Computed values

Compound, Symmetry, System, Method, Remark, Result
H-covered Si(001)-2×1 with rebonded SB steps, -, "reaction GeH2(g) + H* → GeH3* (insertion in a surface bond) at a surface Si atom that is rebonded to a step, 4.73 nm² cell", ωB97M-V//r2SCAN+rVV10, not checked against measurements, forward reaction barrier from the adsorbed state 0.45 eV; ΔETS with reactants at infinite separation as reference -0.44 eV; ΔE‡_rev 1.56 eV
reactant-complex minimum on the gas-phase potential energy surface for MoCl5 + Si(NH2)4 → Mo(NHSi(NH2)3)Cl4 + HCl, -, doublet; second reactant: a molecular model of an amino group; surface modeled: silicon nitride, PBE0-D3(BJ)//ωB97X-D3(BJ), not checked against measurements, enthalpy relative to the separated reactants at 298 K -113.4 kJ/mol
polar orthorhombic ZrO2 with Ti substituting for 6.25% of the cations, -, "(001) film, -3% biaxial strain, Zr30Ti2O64 SQS cell, homogeneous polarization switching via Pbcm with O crossing the cation planes", DFT-r2SCAN, the same calculation in r2SCAN+rVV10 missed its lab check; real films switch at far lower fields, "intrinsic Ec from the steepest slope of the path (forward) 13.4 MV/cm; theoretical intrinsic coercivity from the steepest slope of the polarization-reversal path, backward 13.2 MV/cm"
the aqueous cleavage of the Ti-N bond of Ti(OH)3-NHTi(OH)3 (a cluster model of the oxidised surface of a nitride of Ti) by acid hydrolysis with H3O⁺, -, "3 further explicit waters, etchant at 1 mol/L, hydrolysis", PBE0-D3(BJ)/SMD//B3LYP-D4, "this method missed its lab check; includes the metal's uptake of water; the metal may hold too few waters; forms with a further bridge, which can be much lower, were left out", Gibbs free energy of association of the separated reactants into the reactant complex at 25 °C -30.2 kJ/mol; free energy barrier to Ti–N bond breaking measured from the isolated reactants at 25 °C -2.1 kJ/mol; G(product complex) − G(separated reactants) at 25 °C -73.7 kJ/mol
the gas-phase dissociative ionization e⁻ + SeH(SiH3) → Se(SiH3) + H⁺ + 2 e⁻, -, -, PBE0-D3(BJ)//ωB97X-D3(BJ), not checked against measurements, thermochemical threshold Eth(0 K) 16.82 eV
amorphous ZrO2 between TiN(001) electrodes with 5.2 more O per nm², -, Zr atom (bonded to 5 O at 1.94 to 2.32 Å; 3.4 Å into the amorphous ZrO2 from the electrode's outer plane) in a stack, r2SCAN ΔSCF, "atoms' shifts narrowly missed their lab check; one small model of the interface; a final state screened by an electron from the metal, up to 1 eV under the poorly screened one; the shift's zero is unsure by a few tenths of an eV", Zr 3d XPS chemical shift referenced to the average binding energy of amorphous ZrO2 sites 3 to 5.5 Å from the metal -0.06 eV
pseudomorphic Al0.5Ga0.5N on GaN(0001), -, N atom (bonded to 2 Al at 1.91 Å and 2 Ga at 1.97 Å; 1.0 Å into the Al0.5Ga0.5N from the interface at the Ga face (0001) of GaN) in a stack, r2SCAN ΔSCF on HSE06 geometries, atoms' shifts narrowly missed their lab check; one small model of the interface; the alloy is an ordered stand-in; includes this model's interface dipole, ΔEB(N 1s) referenced to the average line position inside the GaN 0.04 eV
single Ti adatom on α-cristobalite SiO2(101) with 4.9 F per nm², -, non-reacted adsorption configuration, rev-vdW-DF2, the same calculation in r2SCAN+rVV10 missed its lab check; rests on an intact structure that is metastable against reacting with the surface, binding energy relative to the free atom (positive = bound) 0.28 eV
MoP, P-6m2, "free-standing 1.75 nm thick (0001) film, 11 atomic layers, both faces Mo-terminated, with 5.5 F atoms/nm² adsorbed in an ordered layer on the top face", DFT-r2SCAN, -, adsorbate height h_F measured from the film's topmost atom 1.47 Å; minimum distance between adsorbed F and its nearest Mo neighbor 2.27 Å
added chlorine atom in amorphous Ti37Al27C36, -, "in one cell, at the most stable site, with nearby atoms Al 2.34, Ti 2.58, Al 2.62, Al 2.69 Å away", DFT-r2SCAN, "a most stable site has a host atom moved to another place, and a lower one may have been missed; a learned potential made the glass", lowest of the three normal-mode frequencies of chlorine in a rigid host 174 cm^-1; frequency of the second-lowest of the three chlorine vibrational modes with the host held fixed 212 cm^-1; vibration frequency of the stiffest of the three chlorine modes in a static host 223 cm^-1
the gas-phase dissociative ionization e⁻ + H2Se → SeH⁺ + H + 2 e⁻, -, -, CCSD(T)//ωB97X-D3(BJ), not checked against measurements, thermochemical threshold Eth(0 K) 13.04 eV
HfO2 on SiO2/Si(110), -, O atom (bonded to 2 Si at 1.63 Å with an angle of 135°; 1.6 Å into the amorphous SiO2 from the Si/SiO2 interface at the channel's upper face) in a stack, HSE06 ΔSCF, atoms' shifts narrowly missed their lab check; one small model of the interface, O 1s binding energy minus its mean inside the amorphous SiO2 on the top side of the channel -0.58 eV